DFT results

KPtAu (Imma); r²SCAN; computed bandgap energy: 0.00 eV